Calculated properties

Compound; Space group; Method; Single-crystal elastic constant C46 [GPa]
Ho7Au2Te2; No. 12; DFT (r2SCAN); 3.3